First-principles data

Crystal; System; Method; Remark; Frozen-atom removal energy (to take neutral fragment of 1 Hf, 1 Cl, 1 O and 2 H far away with every atom frozen) [eV]
amorphous HfO2 with 6.7 OH per nm², then modified (added HCl: 3.3 per nm²); recoil ejection of HfCl(OH2) from the surface, kick along the outward normal to the group fragment of 1 Hf, 1 Cl, 1 O and 2 H as a whole, which has 5 Hf-O bonds to the surface and whose Hf lies 2.37 Å below the highest atom, 1.19 nm² cell at 0 K; r2SCAN+rVV10 on r2SCAN geometries; "not checked against measurements; a learned potential made the glass"; 20.47